Computed values

With r2SCAN meta-GGA, we obtain for Bi$_{4}$P$_{4}$Te$_{3}$S (Pm) (remark: doubtful: it includes the strain energy of another functional's geometry) a BiPTe–BiPS mixing energy (Pnma endmembers as reference) of 12.85 meV atom⁻¹.